Calculated properties

According to DFT (r2SCAN), a freestanding 1.11 nm thick membrane with (100) surface orientation, made of W in Im-3m (7-monolayer film, J ∥ [001], 300 K) (remark: not checked against measurements; the relaxation wasn't fully converged; magnetic here, unlike the bulk, perhaps spuriously; functionals differ widely on its moments) has a ballistic-limit G/W (chemical potential shift Δμ = -0.2 eV) of 12.6 G₀/nm, a ballistic-limit G/W (chemical potential shift Δμ = -0.1 eV) of 12.5 G₀/nm, a ballistic-limit G/W (chemical potential shift Δμ = +0.1 eV) of 13.7 G₀/nm and a ballistic-limit G/W (chemical potential shift Δμ = +0.2 eV) of 13.7 G₀/nm.
At the r2SCAN+rVV10 on rev-vdW-DF2 geometries level, an ordered monolayer of the thiol C12H23F3S (R-SH → RS* + H*, R = 12,12,12-trifluorododecyl, H* on a surface anion) on bare (0001)-oriented α-Al2O3 substrate (coverage 3.41 molecules nm⁻², 2 per surface cell) (remark: this kind of calculation missed its lab check; such changes were mostly too negative) shows a ΔWF upon coating (vacuum-level offset, band bending not included) of 2.45 eV.
At the HSE06 on r2SCAN geometries level, an O atom (bonded to 2 In and 1 Zn; 3.27 Å from the defect) at an O vacancy holding two H (charge 0; as two H on metals; the missing O was bonded to 2 In and 1 Ga; nearest metals In at 2.0 Å, Ga at 2.0 Å, In at 2.9 Å, Ga at 3.6 Å and Ga at 3.9 Å) in amorphous InGaZnO4 (remark: such values missed their lab check; a learned potential made the glass; includes a lasting rearrangement of the glass) shows an oxygen-17 quadrupolar coupling C_Q of 5.29 MHz.
According to CCSD(T)//ωB97X-D3(BJ), the Zn(NH2)⁺ + H + 2e⁻ channel in electron ionization of gaseous ZnH(NH2) (remark: not checked against measurements) has a 0 K thermochemical limit for the reaction of 11.44 eV.
According to DFT-PBEsol, the coincidence interface of IrAl(110) with O-terminated α-quartz SiO2(0001) (commensurate 10:6 interface supercell, rotated 0°, SiO2 strained 1.4%/-0.6%) (remark: not checked against measurements; an idealized interface; a lower structure may exist; the partner has distorted; the bare oxygen-rich face may have a lower form) has a work of cleaving inside the IrAl, leaving its interfacial layer attached of 4.01 J/m².
According to r2SCAN ΔSCF on r2SCAN+rVV10 geometries, an O atom (bonded to C, and to 2 Hf of the surface) of intact adsorbed acetic acid on monoclinic HfO2(001) after amination, with bridge-bonded NH2 at 3.8 nm⁻² and bridge-bonded OH at 3.8 nm⁻² (surface concentration Γ = 0.95 nm⁻²) (remark: not checked against measurements; the surface is metastable, as it has a lower form; at best metastable, as a reacted form is lower; a bond of the surface opens) has an O 1s binding energy shift relative to O bonded to C in gas-phase AcOH of -2.26 eV, a ΔBE_initial(O 1s) vs. O bonded to C in AcOH(g) of -0.17 eV and a final-state contribution to the O 1s core-level shift relative to O bonded to C in gas-phase AcOH of -2.09 eV.
According to harmonic transition-state theory on rev-vdW-DF2, CH3C(CH)N(a) → CH3C(C)N(a) + H(a) on the Mo(321) facet (remark: this method missed its lab check on barriers) has a lg(k_fwd/s⁻¹) at 200 °C of 6.2, a lg(k_fwd/s⁻¹) at 300 °C of 7.4, a lg(k_fwd/s⁻¹) at 400 °C of 8.2 and a common logarithm of the rate constant of the back reaction in s⁻¹ per site, at 300 °C and unit coverages of 4.1.
At the DFT (r2SCAN) level, H interstitial in 1:1:2 (In:Ga:Zn) amorphous In-Ga-Zn oxide (averaged across sites, E_F at the CBM, relative to half the H2 energy) (remark: a learned potential made the glass; not checked against measurements; some of its traps are shallow in r2SCAN, and may ionise in a larger cell) shows an energy of formation for charge state -1 of 0.76 eV.